Computed values

We ran r²SCAN on ordered SrZn0.5Cd1.5GaSi [C2, monoclinic] and found that its wavenumber of the lowest-lying optical phonon at the Brillouin zone centre (negative if imaginary) is 69.76 cm^-1.
We ran MACE-MPA-0 (machine-learned potential) on Cu1 Ti3 [P4/mmm, tetragonal] and found that its wavenumber of the lowest-lying optical phonon at the Brillouin zone centre (negative if imaginary) is 130.2 cm^-1.
We ran PET-OMat-S+D3(BJ) (machine-learned potential) on Li3 Nb1 S4 [P-43m, cubic] and found that its ΔHf is -1.1 eV per atom.
We ran SevenNet-0 (machine-learned potential) on Au2CuSn [R3m] (-0.5% biaxial strain in the (10-10) plane) and found that its wavenumber of the lowest-lying optical phonon at the Brillouin zone centre (negative if imaginary) is 58.02 cm^-1.
When InAl3P3As [P3m1] is calculated with PBEsol (remark: without LO-TO splitting), the highest optical phonon frequency at Γ is 447 cm^-1.
We ran LDA on Ba1 Sb1 [P-6m2, hexagonal] (remark: doubtful: it includes the strain energy of another functional's geometry) and found that its ΔHf is -1.0 eV per atom.
We ran B3LYP on calcite-type ScBO3 [R-3c] and found that its theoretical smallest valence-to-conduction band gap at the same k-point is 6.574 eV.
We ran vdW-DF2 on La1 Mg2 Zn2 [I4/mmm, tetragonal] and found that its volume per atom is 24 Å³ per atom.